First-principles data

An Al–Zn defect pair (Al<sub>Ga</sub>–Zn<sub>Ga</sub>) in gallium(III) nitride (GaN) (charge 0, spin 1/2, about C1 symmetry, nucleus: Ga with 4 N at 1.95 Å, 5.04 Å from the atom with the most spin) was studied in DD-PBE0 on HSE06 geometries, where its N↑ − N↓ in the atom's Voronoi cell equals 0.003 electrons.
Within TASK, N_O near the a-Al<sub>2</sub>O<sub>3</sub>/a-InGa<sub>3</sub>Zn<sub>2</sub>O<sub>8</sub> interface (0.2 Å from interface 1 in a-InGa<sub>3</sub>Zn<sub>2</sub>O<sub>8</sub>, coordinated by 1 Al, 1 Ga and 1 Zn) (remark: one site in one model; a nearby site is lower; a lower state of another sort isn't counted; includes a wider rearrangement of the stack; not converged with the cell's size; an unsure charge correction; its depth differs with its charge; the same calculation in HSE06 missed its lab check) is found to have a U_eff (q = +4) of 0.63 eV.
Within r²SCAN+rVV10 on rev-vdW-DF2 geometries, an ordered monolayer of the thiol C6H6S (R-SH → RS* + ½ H2, R = phenyl) on bare ZrN(100) (3.82 molecules per nm², 2 per cell) (remark: not checked against measurements) is found to have an energy change per molecule on reaction of the gas with the uncoated surface (negative if energy is released) of -2.45 eV and a substrate work function before coating of 2.29 eV.
Within r²SCAN on HSE06 geometries, a Ca–Cl defect pair (Ca<sub>Zr</sub>–Cl<sub>O</sub>) in monoclinic zirconium dioxide in P2<sub>1</sub>/c (charge 0, spin 1/2, on the O site with 3 Zr at a mean 2.09 Å, about C1 symmetry, nucleus: O with 3 Zr at 2.06 to 2.18 Å, 2.44 Å from the atom with the most spin) (remark: this charge is never the stable one) is found to have a N↑ − N↓ in the atom's Voronoi cell of 0.102 electrons.
P at a vacancy trap on the Al sublattice of titanium trialuminide (TiAl<sub>3</sub>) in I4/mmm (lowest-energy Al site, P coordinated by 4 Ti and 8 Al) was studied in r2SCAN (remark: rough, from a coarse k-mesh), where its relaxation volume equals -5.3 Å³.
Within DD-PBE0 on HSE06 geometries, an interstitial Mn atom in zinc-blende SiGe in F-43m (an ordered alloy, charge +2, spin 5/2, about Td symmetry, nucleus: Si with 4 Ge at 2.40 Å, 4.63 Å from the atom with the most spin, mean of 12 alike) (remark: the isotropic part lacks core polarization) is found to have a ²⁹Si isotropic hf coupling (A<sub>xx</sub> + A<sub>yy</sub> + A<sub>zz</sub>)/3 of -1.39 MHz and an axial component b of the ²⁹Si hyperfine tensor (A∥ = a + 2b) of -0.25 MHz.
Within HSE06 on r²SCAN geometries, an In atom (bonded to 4 O at 2.04 to 2.12 Å) in amorphous In-Ga-Zn-O (In:Ga:Zn = 2:1:3) (no defects, quench #5) (remark: such values missed their lab check, which had only other elements; a learned potential made the glass; the sign means little, as η is near 1) is found to have a ¹¹⁵In C_Q of -293 MHz.
the elementary step CH<sub>3</sub>C(CH<sub>2</sub>)NH<sub>2</sub>* + * → CH<sub>2</sub>C(CH<sub>2</sub>)NH<sub>2</sub>* + H* on NiAl(100) with Al termination was studied in harmonic transition-state theory on RPBE//rev-vdW-DF2 (remark: a much lower path may exist), where its log10(k<sub>1</sub>/s⁻¹), forward step, T = 200 °C equals 1.0, its log10(k<sub>1</sub>/s⁻¹), forward step, T = 300 °C equals 3.2, its log10(k<sub>1</sub>/s⁻¹), forward step, T = 400 °C equals 4.7, its log10 of the reverse rate coefficient in s⁻¹ per surface site at 300 °C, for unit coverages of the reacting species equals 2.5 and its log10 of the reaction probability per gas-surface collision at 300 °C equals -2.1.
Within ωB97X-D3(BJ), an intermediate of the gas-phase ligand exchange MoCp2Cl2 + Al(CH3)3 → Mo(CH3)Cp2Cl + Al(CH3)2Cl (singlet, whose only reacting bonds are the old Al-C and the new Al-Cl, off the path) (remark: spin-contaminated) is found to have an entropy change from the isolated reactants at 298 K and 1 bar of -174.3 J/(mol K), a total Hirshfeld charge of the reactant 1 fragment of 0.45 e and an unsigned net spin population on reactant 1's atoms of 0.00.
Within HSE06-D3(BJ)//r²SCAN+rVV10 with a ωB97M-V cluster correction, the etch step (*Si)3SiCl + Br(g) → (*Si)2SiBrCl + *Si• (Br• breaking the Si-Si back bond) on Si(111), with one Cl on each top Si atom (1.15 nm² cell) (remark: r2SCAN+rVV10 missed its lab check on barriers; semilocal DFT tends to lower or remove radicals' barriers) is found to have a reaction barrier with respect to the adsorbed reactant of 1.40 eV and a reverse barrier of 0.70 eV.
O atom loss from gaseous CrOF<sub>4</sub> to form CrF<sub>4</sub> was studied in CCSD(T)//ωB97X-D3(BJ) (remark: not checked against measurements; some of this molecule's thresholds have a large triples correction), where its bond dissociation energy (BDE) at 0 K equals 2.18 eV.
Mn on a lattice site in elemental silver (Ag) in Fm-3m (supercell with 108 lattice sites) was studied in r2SCAN, where its magnetic moment on the Mn atom equals 4.31 Bohr magnetons.
Within HISS, a Ge vacancy near the interface of HfO2 on Ge(001) (1.8 Å into the Ge from interface 1, the upper (001) face of Ge against HfO2, at a site bonded to 4 Ge) (remark: one site in one model; the defect moves or rebonds away from this site; includes a wider rearrangement of the stack; the same calculation in HSE06 missed its lab check) is found to have an E<sub>t</sub> − E<sub>v</sub> (+4/+3), Ge of 0.04 eV and an E<sub>t</sub> − E<sub>v</sub> (+3/+2), Ge of 0.27 eV.
Within r²SCAN+rVV10, an anatase-phase TiO<sub>2</sub>/HfO<sub>2</sub> superlattice with (100) interfaces (2 and 1 cation planes in turn, stress-free, space group Imma) (remark: not checked against measurements; functionals give different space groups) is found to have an effective co-ordination number of hafnium of 5.9, a maximum atomic displacement of Hf relative to its ideal position of 0.07 angstrom and a maximum atomic displacement of O relative to its ideal position of 0.11 angstrom.
Within r²SCAN ΔSCF on r²SCAN+rVV10 geometries, a C atom (bonded to 3 H and C) of intact adsorbed HNEtMe on O-covered Ir(111) (0.25 ML, fcc sites, 2×2) (0.98 nm⁻² coverage) (remark: not checked against measurements) is found to have an initial-state part of the C 1s shift (relative to C bonded to 3 H and C in gaseous HNEtMe, after adding the adsorbate-free surface's work function) of 1.69 eV.
Y/F co-substituted polar orthorhombic Hf<sub>0.5</sub>Zr<sub>0.5</sub>O<sub>2</sub>, Y at 3.12% of the cation sublattice and F at 1.56% of the anion sublattice (fully relaxed, single Zr<sub>16</sub>Hf<sub>15</sub>YO<sub>63</sub>F SQS) was studied in r²SCAN+rVV10 (remark: not checked against measurements), where its one third of the trace of the optical dielectric tensor equals 4.84.
F on O's site next to interstitial H in θ-Al2O3 in C2/m (charge +1, spin 1/2, on the O site with 3 Al at a mean 1.83 Å, about C1 symmetry, nucleus: H with 1 O at 1.44 Å, part of the defect and with the most spin) was studied in HSE06 (remark: this charge is never the stable one), where its ¹H isotropic hyperfine coupling constant equals 787 MHz, its T(¹H) (A∥ = A<sub>iso</sub> + 2T) equals 11.6 MHz, its N↑ − N↓ in the atom's Voronoi cell equals 0.505 electrons, its atomic s spin population ρ<sub>s</sub> (PAW sphere) equals 0.205 electrons and its net p-electron spin within the atom's projector augmented-wave sphere equals 0.010 electrons.
the aq. reaction producing SiH<sub>2</sub>(NH<sub>2</sub>)(OSiH<sub>3</sub>) + H<sub>2</sub>O from SiH<sub>2</sub>(NH<sub>2</sub>)(SiH<sub>3</sub>) + H<sub>2</sub>O<sub>2</sub> (undissociated solutes at 1 mol L⁻¹ in pure water, no explicit solvent molecules) was studied in PBE0-D3(BJ)/SMD//B3LYP-D4 (remark: checked against only a few measurements), where its change in Gibbs energy on reaction at 25 °C equals -506.9 kJ mol⁻¹.
Within r²SCAN+rVV10 with HSE06 band edges, Be replacing Hf in CdI2-type hafnium disulphide (remark: a further charge may be stable) is found to have a highest stable charge q of 0.00 e and a lowest thermodynamically stable charge state of -2 e.
Within optB88-vdW//rev-vdW-DF2, the reaction CH3N(CH)CH2CH2N(CH3)CH3* → CH3N(CH3)CH2CH2NCH3* + CH* on Al-terminated Ni2Al3(10-11) (remark: not checked against measurements) is found to have a surface reaction energy ΔE, each adsorbate in its own cell of -1.72 eV.
Within r²SCAN-D4/SMD//B3LYP-D4, the aqueous cleavage of the Si-N bond of SiF3-N(CH3)SiH3 (a cluster model of SiCN) by HF (3 further explicit waters, etchant at 1 mol/L, associative path) (remark: this method missed its lab check; in ωB97M-V/SMD it lies below a neighboring minimum, so is no barrier from that side) is found to have a free energy of the hydrogen-transfer transition state TS2 with respect to the isolated reactants at 25 °C of -1.0 kJ mol⁻¹.
Within binary-encounter-Bethe (BEB) theory on G0W0 levels//ωB97X-D3(BJ), gaseous InMe(nBu) (name: butyl(methyl)indium) (remark: not checked against measurements) is found to have a total EI cross section (8 eV) of 0.269 Å², a total EI cross section (10 eV) of 0.895 Å², a total EI cross section (12 eV) of 1.66 Å², a total EI cross section (15 eV) of 3.95 Å², a total EI cross section (20 eV) of 8.41 Å² and a total EI cross section (30 eV) of 14.7 Å².
Within binary-encounter-Bethe (BEB) theory on G0W0 levels//ωB97X-D3(BJ), gaseous SO2F2 (name: sulfuryl fluoride) (remark: not checked against measurements) is found to have a total EI cross section (200 eV) of 6.56 Å², a total EI cross section (500 eV) of 4.30 Å² and a total EI cross section (1000 eV) of 2.72 Å².
A F–Zr defect pair (F<sub>O</sub>–Zr<sub>Si</sub>) in α-quartz silicon dioxide (charge 0, spin 1/2, about C1 symmetry, nucleus: Si with 4 O at 1.61 to 1.62 Å, 4.83 Å from the atom with the most spin) was studied in r²SCAN on HSE06 geometries (remark: this charge is never the stable one; the isotropic part lacks core polarization), where its ²⁹Si isotropic hf coupling (A<sub>xx</sub> + A<sub>yy</sub> + A<sub>zz</sub>)/3 equals -41.6 MHz and its axial component b of the ²⁹Si hyperfine tensor (A∥ = a + 2b) equals -2.02 MHz.
A Zn atom (bonded to 4 O at 1.92 to 2.20 Å) in Ga-Zn-O in the amorphous phase (Ga:Zn at. ratio 5:1) (no defects, quench #4) was studied in r2SCAN (remark: such values missed their lab check; a learned potential made the glass), where its ⁶⁷Zn quadrupolar coupling constant C_Q equals 45.1 MHz and its EFG asymmetry parameter η equals 0.57.
The etch step (*Ge)(*GeH)2Ge• + C2F6(g) → (*Ge)(*GeH)2GeF + CF3(CF2)(g) (the dangling bond taking F from C2F6) on H-Ge(110) surface with each top Ge atom singly terminated (supercell cross-section 1.36 nm²) was studied in rev-vdW-DF2//r²SCAN+rVV10 (remark: r2SCAN+rVV10 missed its lab check on barriers; semilocal DFT tends to lower or remove radicals' barriers), where its reaction barrier measured from the adsorbed initial state equals 1.06 eV, its E(TS) − E(separated reactants) equals 0.89 eV, its activation energy of the reverse reaction starting from the adsorbed products equals 0.60 eV and its max(E<sub>later</sub> − E<sub>earlier</sub>) over all pairs of states on the reaction pathway, desorption included equals 1.06 eV.
the reaction of adsorbed Mo(NH)I<sub>3</sub> to form adsorbed Mo(HI)NI<sub>2</sub> at the molybdenum/nitrogen-terminated (001) face of beta-phase Mo<sub>2</sub>N was studied in RPBE//rev-vdW-DF2 (remark: the program warned about an electronic state; only an estimate, as no saddle converged), where its forward barrier E<sub>a</sub>,fwd, referenced to the adsorbed reactant equals 2.29 eV.
one Si atom on free-standing h-BN monolayer with a V<sub>4</sub> pore (one N plus three neighbours removed) whose 6 rim atoms each bond one H was studied in HSE06-D3(BJ) on r²SCAN+rVV10 geometries (remark: r2SCAN+rVV10 missed the one such barrier measured; the atom probably desorbs more easily than it passes; assumes that the spin changes freely; partly strain, at r2SCAN+rVV10's lattice constant), where its penetration barrier through the sheet from the landing site equals 1.24 eV.
Within HSE06 on r²SCAN geometries, InSb:Ca (F-43m, N_Ca = 4.5×10²⁰ cm⁻³, 3.12% of In sites) (periodic dopant array, charge state q = 0, cell fixed to the undoped r2SCAN+rVV10 lattice, no SOC) (remark: this method missed its lab check) is found to have a blue shift of the absorption edge of 0.451 eV, a hole optical effective mass of 0.413 m_e and a ħω_p of 1.23 eV.
Within DD-RSH-CAM, Ge replacing Al in InAl<sub>3</sub>P<sub>4</sub> in P-43m (alloy with an ordered atomic arrangement) (remark: a lower state may be missing; this method missed its lab check on levels) is found to have a ZPL (h⁺ capture at q = 0) of 2.21 eV, a reorganization energy for hole capture by the q = 0 defect of 0.22 eV, a mean energy of the phonons coupled to hole capture by a centre of charge 0 of 41 meV, a lower limit on the Huang–Rhys factor for hole capture by a center of charge 0 of 5.4, a classical barrier height E<sub>b</sub> for nonradiative h⁺ capture at q = 0 of 4.53 eV and a PL band maximum ħω_max for radiative capture of a VBM hole in charge state 0 of 1.99 eV.
Within r²SCAN on r²SCAN+rVV10 geometries, the reaction La-O + CH3OH → La-OCH3 + H-O of one molecule with one La-O bond in a-LaAlO<sub>3</sub> (for one 2.33 Å La–O linkage taken as typical, its attacked La having 7 bonds to O and its outgoing O having 1 to Al and 2 to La, at 98° and 131° to the linkage) (remark: the same calculation in r2SCAN+rVV10 missed its lab check on reaction energies; a learned potential made the glass; other bonds change too; the search is unsure in glasses with a metal; the attacked bond doesn't fully break; includes a lasting rearrangement of the glass) is found to have an energy of the product minus that of the free molecule plus the empty glass of 1.62 eV.
the protolytic elimination of C2H6 from Al(C2H5)Cl2 + HCl to form AlCl3 in the gas phase was studied in ωB97X-D3(BJ), where its singlet TS entropy relative to isolated reactants (T = 298 K, p = 1 bar) equals -145.6 J/(mol K) and its ZPE(TS) − ΣZPE(isolated reactants) for the singlet path equals 0.8 kJ mol⁻¹.